{"compound": "Ag₂AuAlF₆", "space_group": "#12", "system": "at a temperature of 300 K", "method": "DFT-r2SCAN", "third-order anharmonic force in classically sampled thermal configurations as a percent of the harmonic force": 20, "100 × τ_4ph⁻¹/τ_total⁻¹ for heat-carrying modes": 26, "wave-like tunneling share of κ_L in percent": 20}
{"compound": "MgHgTe₂", "space_group": "#31", "system": "at a temperature of 300 K", "method": "r²SCAN+rVV10", "third-order anharmonic force in classically sampled thermal configurations as a percent of the harmonic force": 26, "100 × τ_4ph⁻¹/τ_total⁻¹ for heat-carrying modes": 38, "wave-like tunneling share of κ_L in percent": 9}
{"compound": "Mg₃Al₂Se₆", "space_group": "#146", "system": "at a temperature of 600 K", "method": "r²SCAN+rVV10", "third-order anharmonic force in classically sampled thermal configurations as a percent of the harmonic force": 28, "100 × τ_4ph⁻¹/τ_total⁻¹ for heat-carrying modes": 16, "wave-like tunneling share of κ_L in percent": 8}
{"compound": "wurtzite InSb", "space_group": "P63mc", "system": "at 600 K", "method": "r²SCAN+rVV10", "third-order anharmonic force in classically sampled thermal configurations as a percent of the harmonic force": 27, "100 × τ_4ph⁻¹/τ_total⁻¹ for heat-carrying modes": 37, "wave-like tunneling share of κ_L in percent": 1}
{"compound": "SrMg14FeO16", "space_group": "Pmmm", "system": "at 300 K", "method": "r²SCAN+U", "third-order anharmonic force in classically sampled thermal configurations as a percent of the harmonic force": 12, "100 × τ_4ph⁻¹/τ_total⁻¹ for heat-carrying modes": 20}
{"compound": "Ca₅Al₂Si₂N₈", "space_group": "#60", "system": "at a temperature of 600 K", "method": "DFT-r2SCAN", "third-order anharmonic force in classically sampled thermal configurations as a percent of the harmonic force": 20, "100 × τ_4ph⁻¹/τ_total⁻¹ for heat-carrying modes": 14, "wave-like tunneling share of κ_L in percent": 35}
{"compound": "KCoUSe₃", "space_group": "#63", "system": "at a temperature of 300 K", "method": "r²SCAN+rVV10", "third-order anharmonic force in classically sampled thermal configurations as a percent of the harmonic force": 22, "100 × τ_4ph⁻¹/τ_total⁻¹ for heat-carrying modes": 11, "wave-like tunneling share of κ_L in percent": 4}
{"compound": "τ-Co₂₃B₆", "system": "at a temperature of 300 K", "method": "DFT-r2SCAN", "third-order anharmonic force in classically sampled thermal configurations as a percent of the harmonic force": 16, "100 × τ_4ph⁻¹/τ_total⁻¹ for heat-carrying modes": 5, "wave-like tunneling share of κ_L in percent": 7}
{"compound": "MgSnO₃", "space_group": "#161", "system": "at a temperature of 600 K", "method": "DFT-r2SCAN", "third-order anharmonic force in classically sampled thermal configurations as a percent of the harmonic force": 20, "100 × τ_4ph⁻¹/τ_total⁻¹ for heat-carrying modes": 6, "wave-like tunneling share of κ_L in percent": 6}
{"compound": "Sr₃LaRhO₆", "space_group": "#167", "system": "at a temperature of 300 K", "method": "DFT-r2SCAN", "third-order anharmonic force in classically sampled thermal configurations as a percent of the harmonic force": 15, "100 × τ_4ph⁻¹/τ_total⁻¹ for heat-carrying modes": 5, "wave-like tunneling share of κ_L in percent": 12}
{"compound": "ilmenite ZnSnO₃", "system": "at a temperature of 300 K", "method": "DFT-r2SCAN", "third-order anharmonic force in classically sampled thermal configurations as a percent of the harmonic force": 15, "100 × τ_4ph⁻¹/τ_total⁻¹ for heat-carrying modes": 12, "wave-like tunneling share of κ_L in percent": 5}
{"compound": "CuAlSeS", "space_group": "#24", "system": "at a temperature of 600 K", "method": "DFT-r2SCAN", "third-order anharmonic force in classically sampled thermal configurations as a percent of the harmonic force": 28, "100 × τ_4ph⁻¹/τ_total⁻¹ for heat-carrying modes": 23, "wave-like tunneling share of κ_L in percent": 8}
{"compound": "Ni₂WSe₄", "space_group": "#121", "system": "at a temperature of 600 K", "method": "r²SCAN+rVV10", "third-order anharmonic force in classically sampled thermal configurations as a percent of the harmonic force": 26, "100 × τ_4ph⁻¹/τ_total⁻¹ for heat-carrying modes": 25, "wave-like tunneling share of κ_L in percent": 7}
{"compound": "Li₄WO₅", "space_group": "#2", "system": "at a temperature of 300 K", "method": "DFT-r2SCAN", "third-order anharmonic force in classically sampled thermal configurations as a percent of the harmonic force": 17, "100 × τ_4ph⁻¹/τ_total⁻¹ for heat-carrying modes": 13, "wave-like tunneling share of κ_L in percent": 27}
{"compound": "YCuHfS4", "space_group": "Imma", "system": "at 300 K", "method": "DFT-r2SCAN", "third-order anharmonic force in classically sampled thermal configurations as a percent of the harmonic force": 19, "100 × τ_4ph⁻¹/τ_total⁻¹ for heat-carrying modes": 12, "wave-like tunneling share of κ_L in percent": 9}
{"compound": "NdBi2O4Cl", "space_group": "P4/mmm", "system": "at 300 K", "method": "DFT-r2SCAN", "third-order anharmonic force in classically sampled thermal configurations as a percent of the harmonic force": 15, "100 × τ_4ph⁻¹/τ_total⁻¹ for heat-carrying modes": 12, "wave-like tunneling share of κ_L in percent": 4}
{"compound": "PbZrS₃", "space_group": "#62", "system": "at a temperature of 300 K", "method": "DFT-r2SCAN", "third-order anharmonic force in classically sampled thermal configurations as a percent of the harmonic force": 18, "100 × τ_4ph⁻¹/τ_total⁻¹ for heat-carrying modes": 17, "wave-like tunneling share of κ_L in percent": 13}
{"compound": "K2YbMgBi2", "space_group": "P-4m2", "system": "at 300 K", "method": "r²SCAN+rVV10", "third-order anharmonic force in classically sampled thermal configurations as a percent of the harmonic force": 21, "100 × τ_4ph⁻¹/τ_total⁻¹ for heat-carrying modes": 8, "wave-like tunneling share of κ_L in percent": 3}
{"compound": "Rb₂MnSe₂", "space_group": "#72", "system": "at a temperature of 300 K", "method": "r²SCAN+rVV10", "third-order anharmonic force in classically sampled thermal configurations as a percent of the harmonic force": 26, "100 × τ_4ph⁻¹/τ_total⁻¹ for heat-carrying modes": 13, "wave-like tunneling share of κ_L in percent": 11}
{"compound": "CaSc₂Se₄", "space_group": "#10", "system": "at a temperature of 300 K", "method": "r²SCAN+rVV10", "third-order anharmonic force in classically sampled thermal configurations as a percent of the harmonic force": 18, "100 × τ_4ph⁻¹/τ_total⁻¹ for heat-carrying modes": 5, "wave-like tunneling share of κ_L in percent": 3}
{"compound": "AmI₂", "space_group": "#14", "system": "at a temperature of 300 K", "method": "r²SCAN+rVV10", "third-order anharmonic force in classically sampled thermal configurations as a percent of the harmonic force": 24, "100 × τ_4ph⁻¹/τ_total⁻¹ for heat-carrying modes": 9, "wave-like tunneling share of κ_L in percent": 15}
{"compound": "SrAl₂Te₄", "space_group": "#125", "system": "at a temperature of 300 K", "method": "r²SCAN+rVV10", "third-order anharmonic force in classically sampled thermal configurations as a percent of the harmonic force": 18, "100 × τ_4ph⁻¹/τ_total⁻¹ for heat-carrying modes": 13, "wave-like tunneling share of κ_L in percent": 4}
{"compound": "MgFeGaO₄", "space_group": "#74", "system": "at a temperature of 600 K", "method": "r²SCAN+U", "third-order anharmonic force in classically sampled thermal configurations as a percent of the harmonic force": 21, "100 × τ_4ph⁻¹/τ_total⁻¹ for heat-carrying modes": 8, "wave-like tunneling share of κ_L in percent": 8}
{"compound": "BaIn₂Te₂S₂", "space_group": "#66", "system": "at a temperature of 300 K", "method": "r²SCAN+rVV10", "third-order anharmonic force in classically sampled thermal configurations as a percent of the harmonic force": 20, "100 × τ_4ph⁻¹/τ_total⁻¹ for heat-carrying modes": 13, "wave-like tunneling share of κ_L in percent": 7}